DFT results

r²SCAN run on La2Au3Si [Fmmm] finished: imaginary part of the interband dielectric function at 0.5 eV = 59, imaginary part of the interband dielectric function at 0.75 eV = 43, imaginary part of the interband dielectric function at 1 eV = 42, imaginary part of the interband dielectric function at 1.25 eV = 26, imaginary part of the interband dielectric function at 1.5 eV = 21, imaginary part of the interband dielectric function at 2 eV = 13
r²SCAN run on ZrTaMn2Ir2Al2 [P-4m2] finished: imaginary part of the interband dielectric function at 3 eV = 15, imaginary part of the interband dielectric function at 5 eV = 13
r²SCAN run on Au6ZnIn [P4/mmm] finished: imaginary part of the interband dielectric function at 0.5 eV = 30, imaginary part of the interband dielectric function at 0.75 eV = 9.5, imaginary part of the interband dielectric function at 1 eV = 6.1, imaginary part of the interband dielectric function at 1.25 eV = 4.3, imaginary part of the interband dielectric function at 1.5 eV = 5.6, imaginary part of the interband dielectric function at 2 eV = 9.2
r²SCAN run on Cu8Ag [I4/mmm] finished: imaginary part of the interband dielectric function at 3 eV = 6.4, imaginary part of the interband dielectric function at 5 eV = 6.7
r²SCAN run on CuCo3Pd2Se8 [R3m] finished: imaginary part of the interband dielectric function at 0.5 eV = 25, imaginary part of the interband dielectric function at 0.75 eV = 29, imaginary part of the interband dielectric function at 1 eV = 18, imaginary part of the interband dielectric function at 1.25 eV = 21, imaginary part of the interband dielectric function at 1.5 eV = 21, imaginary part of the interband dielectric function at 2 eV = 18
r²SCAN run on CaAu10Zn2 [Fmmm] finished: imaginary part of the interband dielectric function at 0.5 eV = 126, imaginary part of the interband dielectric function at 0.75 eV = 66, imaginary part of the interband dielectric function at 1 eV = 43, imaginary part of the interband dielectric function at 1.25 eV = 34, imaginary part of the interband dielectric function at 1.5 eV = 21, imaginary part of the interband dielectric function at 2 eV = 10
r²SCAN run on Nb6CoAs2 [P-62m] finished: imaginary part of the interband dielectric function at 0.5 eV = 94, imaginary part of the interband dielectric function at 0.75 eV = 68, imaginary part of the interband dielectric function at 1 eV = 46, imaginary part of the interband dielectric function at 1.25 eV = 33, imaginary part of the interband dielectric function at 1.5 eV = 33, imaginary part of the interband dielectric function at 2 eV = 25
r2SCAN+rVV10 run on La5Y3As8 [R-3m] finished: imaginary part of the interband dielectric function at 0.5 eV = 3.7, imaginary part of the interband dielectric function at 0.75 eV = 9.2, imaginary part of the interband dielectric function at 1 eV = 9.8, imaginary part of the interband dielectric function at 1.25 eV = 9.4, imaginary part of the interband dielectric function at 1.5 eV = 9.5, imaginary part of the interband dielectric function at 2 eV = 8.9
r²SCAN run on Sr2MgPt [Cmcm] finished: imaginary part of the interband dielectric function at 0.5 eV = 49, imaginary part of the interband dielectric function at 0.75 eV = 37, imaginary part of the interband dielectric function at 1 eV = 27, imaginary part of the interband dielectric function at 1.25 eV = 22, imaginary part of the interband dielectric function at 1.5 eV = 17, imaginary part of the interband dielectric function at 2 eV = 8.8
r²SCAN run on K3Sr(BO3)2 [P-3m1] finished: imaginary part of the interband dielectric function at 3 eV = 0.00, imaginary part of the interband dielectric function at 5 eV = 0.07
r²SCAN run on Sc2RuAg2 [I4/mmm] finished: imaginary part of the interband dielectric function at 3 eV = 13, imaginary part of the interband dielectric function at 5 eV = 7.7
r2SCAN+rVV10 run on Ca2GaSbP [P2_1/m] finished: imaginary part of the interband dielectric function at 0.5 eV = 2.8, imaginary part of the interband dielectric function at 0.75 eV = 2.5, imaginary part of the interband dielectric function at 1 eV = 2.3, imaginary part of the interband dielectric function at 1.25 eV = 5.2, imaginary part of the interband dielectric function at 1.5 eV = 6.4, imaginary part of the interband dielectric function at 2 eV = 9.0
r²SCAN run on Ti2CP [P6_3/mmc] finished: imaginary part of the interband dielectric function at 0.5 eV = 19, imaginary part of the interband dielectric function at 0.75 eV = 14, imaginary part of the interband dielectric function at 1 eV = 14, imaginary part of the interband dielectric function at 1.25 eV = 16, imaginary part of the interband dielectric function at 1.5 eV = 18, imaginary part of the interband dielectric function at 2 eV = 18
r2SCAN+rVV10 run on La4Ni3Bi8 [P-4m2] finished: imaginary part of the interband dielectric function at 0.5 eV = 83, imaginary part of the interband dielectric function at 0.75 eV = 40, imaginary part of the interband dielectric function at 1 eV = 22, imaginary part of the interband dielectric function at 1.25 eV = 13, imaginary part of the interband dielectric function at 1.5 eV = 9.7, imaginary part of the interband dielectric function at 2 eV = 11
r²SCAN run on BaAl3Ge3 [Pm-3n] finished: imaginary part of the interband dielectric function at 0.5 eV = 14, imaginary part of the interband dielectric function at 0.75 eV = 22, imaginary part of the interband dielectric function at 1 eV = 8.6, imaginary part of the interband dielectric function at 1.25 eV = 4.7, imaginary part of the interband dielectric function at 1.5 eV = 4.4, imaginary part of the interband dielectric function at 2 eV = 13
r²SCAN run on SrPtZnGa2 [I-4m2] finished: imaginary part of the interband dielectric function at 0.5 eV = 66, imaginary part of the interband dielectric function at 0.75 eV = 39, imaginary part of the interband dielectric function at 1 eV = 20, imaginary part of the interband dielectric function at 1.25 eV = 14, imaginary part of the interband dielectric function at 1.5 eV = 14, imaginary part of the interband dielectric function at 2 eV = 9.9